When ScGaTeO6 [P-31c] is calculated with r2SCAN meta-GGA, the magnitude of e²qQ/h at the Ga site is 8.74 MHz, the highest Ga NQR frequency is 4.37 MHz, the electric field gradient Vzz at Te is 2.55 ×10²¹ V/m², the ηQ(Te) is 0.00, the electric field gradient Vzz at O is 9.97 ×10²¹ V/m² and the ηQ(O) is 0.97. When CrTiF₆ [P-1, #2] is calculated with r2SCAN+U, the magnitude of e²qQ/h at the Ti site is 52.5 MHz and the highest Ti NQR frequency is 11.2 MHz. When KCaTiCl₆ [C2/c, #15] is calculated with r2SCAN+U+rVV10, the magnitude of e²qQ/h at the Ca site is 1.00 MHz, the highest Ca NQR frequency is 0.214 MHz, the electric field gradient Vzz at Ti is 8.84 ×10²¹ V/m², the ηQ(Ti) is 0.06, the magnitude of e²qQ/h at the Ti site is 52.8 MHz and the highest Ti NQR frequency is 11.3 MHz. When K2CaCu6O2(AsO4)4 [C2] is calculated with r2SCAN+U, the magnitude of e²qQ/h at the Ca site is 3.44 MHz and the highest Ca NQR frequency is 0.735 MHz. We ran r2SCAN meta-GGA on ZrPdIn₂ [Cmcm, #63] and found that its magnitude of e²qQ/h at the Pd site is 67.2 MHz, its highest Pd NQR frequency is 20.1 MHz, its electric field gradient Vzz at In is 7.07 ×10²¹ V/m², its ηQ(In) is 0.40, its magnitude of e²qQ/h at the In site is 132 MHz and its highest In NQR frequency is 21.7 MHz. When V2W6Al [C2/m] is calculated with r2SCAN meta-GGA, the magnitude of e²qQ/h at the Al site is 2.05 MHz and the highest Al NQR frequency is 0.570 MHz. When Ca₂Pt₄CuAs₃ [P-4m2, #115] is calculated with r2SCAN meta-GGA, the magnitude of e²qQ/h at the Cu site is 6.81 MHz and the highest Cu NQR frequency is 3.40 MHz. We ran r2SCAN meta-GGA on La₂Au₃Zn₄In [P-4m2, #115] and found that its magnitude of e²qQ/h at the In site is 213 MHz and its highest In NQR frequency is 35.5 MHz.